* Mg3Zn5O8 (Pm), [001] axis strained uniaxially by +2%: HSE06@PBE computed electronic band gap 3.35 eV
* WSnO4 (P4/mmm), -2.4% equibiaxial strain in (110): DFT (PBE) computed electronic band gap 0.00 eV; vs experiment: unstrained WSnO4 (β, P213): band gap 2.7 eV (approximate)
* Co4GeSi3 (Pm), lattice parameters set to Pt4GeSi3 values: DFT (PBE) computed electronic band gap 0.00 eV
* Mg2TeS (P-4m2): DFT (r2SCAN) computed electronic band gap 2.19 eV
* Sc2InGaO6 (R3), +1% equibiaxial strain in (0001): hybrid DFT (HSE06) computed electronic band gap 4.53 eV
* LuCuNBr (P3m1): hybrid DFT (HSE06) computed electronic band gap 3.22 eV
* Sr2TiSnO6 (I4/m): hybrid DFT (HSE06) (remark: doubtful: the step to a band edge, which was taken from another method's bands, may not hold here) computed electronic band gap 4.70 eV
* Al3AsSb2 (Cc): DFT (r2SCAN) computed electronic band gap 1.50 eV